Computed values

| Crystal | Theory | Remark | Result |
|---|---|---|---|
| single Sn atom adsorbed on Ag(100) | transition-state theory on PBEsol with r2SCAN+rVV10's prefactor | the same calculation in r2SCAN+rVV10 missed its lab check on barriers; the prefactor is assumed, and may be tenfold off | exchange frequency per pathway with a surface atom at 25 °C 100 s⁻¹; exchange frequency per pathway with a surface atom at 100 °C 12000 s⁻¹; exchange frequency per pathway with a surface atom at 250 °C 2.9e+06 s⁻¹; exchange frequency per pathway with a surface atom at 400 °C 6e+07 s⁻¹ |
| single adatom of Ru on Cu(111) with one quarter of its top-layer sites taken by Ag | transition-state theory on PBEsol with r2SCAN+rVV10's prefactor | not checked against measurements; the added element's arrangement is assumed; the prefactor is assumed, and may be tenfold off | exchange frequency per pathway with a surface atom at 25 °C 0.0039 s⁻¹; exchange frequency per pathway with a surface atom at 100 °C 3.8 s⁻¹; exchange frequency per pathway with a surface atom at 250 °C 9600 s⁻¹; exchange frequency per pathway with a surface atom at 400 °C 740000 s⁻¹ |
| single adatom of Co on Al(111) with one quarter of its top-layer sites taken by Bi | transition-state theory on PBEsol | not checked against measurements; the adatom is metastable, as it's lower once it enters or rearranges the surface; the adatom is partly embedded, or the surface buckles under it; the added element's arrangement is assumed; the prefactor is assumed, and may be tenfold off; only a scale, as the barrier is under 3 kT | exchange frequency per pathway with a surface atom at 250 °C 5.5e+11 s⁻¹; exchange frequency per pathway with a surface atom at 400 °C 1.4e+12 s⁻¹ |
| a single Ir adatom on Mo(100) | transition-state theory on RPBE with PBEsol's prefactor | the same calculation in r2SCAN+rVV10 missed its lab check on barriers; the search for paths was incomplete; a lower site may have been missed; a saddle lies slightly off the traced path; the program warned about an electronic state; the prefactor is assumed, and may be tenfold off | exchange frequency per pathway with a surface atom at 25 °C 8e-06 s⁻¹; exchange frequency per pathway with a surface atom at 100 °C 0.025 s⁻¹; exchange frequency per pathway with a surface atom at 250 °C 240 s⁻¹; exchange frequency per pathway with a surface atom at 400 °C 39000 s⁻¹ |
| single Hf atom adsorbed on W(211) | transition-state theory on PBEsol | the same calculation in r2SCAN+rVV10 missed its lab check on barriers; the prefactor is assumed, and may be tenfold off | exchange frequency per pathway with a surface atom at 25 °C 1.1e-25 s⁻¹; exchange frequency per pathway with a surface atom at 100 °C 3.3e-18 s⁻¹; exchange frequency per pathway with a surface atom at 250 °C 1.1e-09 s⁻¹; exchange frequency per pathway with a surface atom at 400 °C 6.1e-05 s⁻¹ |